{"compound": "beta-Si3N4", "space_group": "P63/m", "system": "interstitial N, charge 0, spin 1/2, about Cs symmetry, nucleus: N with 1 N at 1.31 Å and 2 Si at 1.70 to 1.75 Å, part of the defect, 1.31 Å from the atom with the most spin", "method": "HSE06", "¹⁴N isotropic hyperfine coupling constant [MHz]": 12.8, "axial part b of the ¹⁴N hyperfine interaction (A∥ = a_iso + 2b) [MHz]": 20.9, "atomic spin population (Voronoi partitioning) [electrons]": 0.382, "atomic s spin population ρ_s (PAW sphere) [electrons]": 0.009, "l = 1 component of the spin population in the atom's PAW sphere [electrons]": 0.250}
{"compound": "Si(100)-(2×1), with one H on each dimer atom", "system": "reaction HfCp(OMe)3 → Hf(C5H5)(OMe)2* + OMe* (opening one of the surface's Si-Si bonds; HfCp(OMe)3 = (cyclopentadienyl)trimethoxohafnium), 1.18 nm² cell, gas at 10 Pa", "method": "transition-state theory on optB88-vdW//r²SCAN+rVV10", "remark": "r2SCAN+rVV10 missed its lab check on sticking probabilities; a lower path may exist; with estimated vibrations", "lg(k/s⁻¹) for the reaction starting from the adsorbed state, 250 °C": -8.9}
{"compound": "anatase (TiO2)", "system": "substitutional Al on the Ti site next to substitutional N on the O site, lowest formation energy configuration for each q", "method": "HSE06", "remark": "the supercell may bias an open shell's anisotropy; not checked against measurements", "ε(+4/+1) − E_VBM at ΔV/V = -1.5% (hydrostatic) [eV]": 2.225, "ε(+4/+1) − E_VBM at -2% biaxial (001) strain [eV]": 2.241, "Fermi level above E_V at which the stable charge state changes between +4 and +1, for the lowest-energy defect orientation at -1% strain under uniaxial stress along [100] [eV]": 2.272}
{"compound": "amorphous SiO2 with 4.1 OH per 100 Å² of surface", "system": "tricarbonyl(cycloheptatriene)molybdenum adsorbed on a full inhibitor layer of trimethoxy(propyl)silane (bound by Si(nPr)(OMe)3 + H* → SiC5H13O2* + CH4O; 2.8 per nm²), 1.45 nm² supercell", "method": "r²SCAN+rVV10", "remark": "not checked against measurements; one patch of a glass that a learned potential made; the slab has a lower form", "adsorption energy for molecular (undissociated) adsorption, negative if favourable [eV]": -0.60}
{"compound": "gaseous XeF⁺", "system": "singlet, cation of: xenon monofluoride", "method": "ωB97X-D3(BJ)", "Hirshfeld atomic charge of Xe [e]": 1.00, "Hirshfeld atomic charge of F [e]": 0.00}
{"compound": "dipolar dissociation (DD) channel e⁻ + WOCl4 → O⁻ + [WCl4]⁺ + e⁻ (gas phase)", "method": "B2GP-PLYP-D3(BJ)//ωB97X-D3(BJ)", "remark": "not checked against measurements", "thermochemical threshold at 0 K [eV]": 13.00}
{"compound": "AlN(10-10) fully covered with Al–NH2 and N–H groups (one adsorbate per top-layer Al or N)", "system": "band of the N-H stretch of hydrogen-bonded NH2 bonded to Al (one mode per cell) at the reacting site after the step N-H* + HfCl4 → N-HfCl3* + HCl, cell area 0.9 nm²", "method": "rev-vdW-DF2", "remark": "not checked against measurements; the product may have lower forms", "absolute IR intensity A per cell (E-field perpendicular to the surface) [km/mol]": 1.2}
{"compound": "clean TiN(100)", "system": "MoCl5 adsorbed on a full inhibitor layer of thiophene (bound by thiophene → C4H3S* + ½ H2; 3.9 per nm²), less one molecule per cell,, 1.78 nm² supercell, gas pressure 10 Pa", "method": "transition-state theory on r²SCAN+rVV10", "remark": "not checked against measurements; its electronic state is in doubt; with estimated vibrations", "log10 of the equilibrium fractional coverage of the molecular (non-dissociated) precursor state at 400 °C, ignoring its reactions": 0.0}
{"compound": "Fe", "space_group": "Im-3m", "system": "cleavage along a (110) plane doped with Ni at Fe sites, 1 Ni per 4 primitive in-plane unit cells (planar density 4.55 × 10¹⁴ cm⁻²), electrically neutral cell, fracture plane between layers initially 1.97 Å apart", "method": "PBEsol", "normal traction T_n at rigid opening δ = 0.25 Å [GPa]": 28.2, "normal traction T_n at rigid opening δ = 0.45 Å [GPa]": 36.3, "normal traction T_n at rigid opening δ = 0.56 Å [GPa]": 37.3, "normal traction T_n at rigid opening δ = 0.65 Å [GPa]": 36.9, "normal traction T_n at rigid opening δ = 0.9 Å [GPa]": 32.3, "normal traction T_n at rigid opening δ = 1.4 Å [GPa]": 19.9}
{"compound": "Y-substituted wurtzite Al0.75Sc0.25N (16.7% cation-site substitution)", "system": "unstressed single-domain crystal, disorder represented by a single Al28Sc12Y8N48 quasirandom cell", "method": "HSE06", "remark": "not checked against measurements", "e33 [C/m2]": 2.56, "e31 [C/m2]": -0.75, "e15 [C/m2]": -0.29, "e31,f [C/m2]": -2.48}
{"compound": "the gas-phase reaction BH2OC(CF3)(CHC(CF3)(O)) → BOC(CF3)(CHC(CF3)(O)) + H2", "method": "PBE0-D3(BJ)", "remark": "not checked against measurements", "ΔH_298K of reaction [kJ mol⁻¹]": 201.7, "reaction entropy ΔS at T = 298 K and p = 1 bar [J/(mol K)]": 123}
{"compound": "gas-phase reaction SiPh(OMe)3 + H2O → Si(OH)(OMe)3 + C6H6", "method": "ωB97M-V//PBE0-D3(BJ)", "remark": "not checked against measurements; the barrier from the reactants' complex may be much higher", "Δ‡H (one step, 298 K, from separated reactants) [kJ mol⁻¹]": 147.6, "G_TS − ΣG(separated reactants) at 298 K and 1 bar, one step [kJ mol⁻¹]": 200, "G_TS − ΣG(separated reactants) at 500 K and 1 bar, one step [kJ mol⁻¹]": 235, "G_TS − ΣG(separated reactants) at 700 K and 1 bar, one step [kJ mol⁻¹]": 268}